Calculated properties

When BaI2 (PbCl2 type, Pnma) is measured, the formation enthalpy is -144 kcal/mol (298 K). BaI2 (barium diiodide) in P4/nmm was studied in HSE06, where its E_f equals -2.0 eV per atom. Within HSE06, BaAl4Te7 in Pmn21 is found to have a theoretical minimum direct band gap of 2.39 eV and a theoretical Eg (with SOC) of 2.18 eV.